Simulation summary

Compound; Symmetry; Theory; Crystal density [g/cm^3]; Formation energy with respect to competing phases [meV/atom]; Cohesive energy [eV atom⁻¹]
orthorhombic ordered ZnAs0.5P0.5; P212121; r2SCAN+rVV10; 5.44; 35; 2.70